Within GLLB-SC, NaAgYInI6 [R3] (under biaxial strain of -2% in the (0001) plane) is found to have a theoretical E_gap of 3.88 eV.